crystal  symmetry  system  theory  remark  result
Al_i in amorphous Ta2O5  -  net charge +3, Fermi energy at midgap, cell average over ground-state sites  DD-PBE0 on r2SCAN geometries  not checked against measurements; a learned potential made the glass  solution energy relative to a free aluminum atom -9.36 eV
TiAl  P4/mmm  B trapped at a vacancy of Ti, B next to 4 Ti and 8 Al, including the vacancy's formation, B taken from B2H6 with release of H2, removed Ti referred to the pure element  RPBE on rescaled r2SCAN geometries  not checked against measurements; run without spin, though r2SCAN would give the crystal moments  dissolution energy neglecting zero-point vibrations 1.88 eV